Calculations on the (110) facet of tiemannite (HgSe) (8.9-Å-thick slab) with PBE+D3(BJ) yield a conduction band minimum below the vacuum level of 4.75 eV.

Calculations on the (010) facet of Ge5Si (Imm2, orthorhombic) (6.0 Å film with H-terminated surfaces) with GGA-PBE yield a conduction band minimum below the vacuum level of 3.51 eV.

Calculations on the (11-20) facet of ZnGeN2 (R3m, rhombohedral) (9.7-Å-thick slab) with r²SCAN yield a conduction band minimum below the vacuum level of 4.88 eV.

As measured, InP (F-43m) has an electron affinity of 4.5 eV. With r²SCAN, we obtain for the (11-20) facet of WZ InP (8.4-Å-thick slab) a conduction band minimum below the vacuum level of 3.76 eV.

Calculations on the (11-20) facet of VGe2Sb (R3m, rhombohedral) (3.6-Å-thick slab) with LDA+SOC yield a conduction band minimum below the vacuum level of 4.69 eV.

Calculations on the (110) facet of GaAlAs2 (Pmn21, orthorhombic) (3.6-Å-thick slab) with PBE+SOC yield a conduction band minimum below the vacuum level of 4.70 eV.

As measured, Bi2Te3 (R-3m) has an electron affinity of 5.2 eV. With PBE+D3(BJ), we obtain for a sheet of Bi2Te3 (R-3m) (1 layer) a conduction band minimum below the vacuum level of 4.32 eV.

With r²SCAN, we obtain for a nanosheet of Ti2S3Se (Cm, monoclinic) (1-layer) a conduction band minimum below the vacuum level of 5.87 eV.

With LAK, we obtain for a film with its surfaces parallel to the (100) planes of Mg4ZnO5 (approx. thickness: 9 Å, orientation: {211} (parent cubic basis), substitution: Sn for outermost Mg) a conduction band minimum below the vacuum level of 4.34 eV.

With GGA-PBE, we obtain for the (110) facet of LiCuO (I4/mmm, tetragonal) (18.1-Å-thick slab) a conduction band minimum below the vacuum level of 2.36 eV.

Calculations on the (100) facet of Si5CGe4 (Imm2, orthorhombic) (3.7-Å-thick slab) with PBEsol0 yield a conduction band minimum below the vacuum level of 4.02 eV.

Calculations on the (100) facet of HfGeO4 (Cmmm, orthorhombic) (6.6-Å-thick slab) with optB86b-vdW yield a conduction band minimum below the vacuum level of 6.70 eV.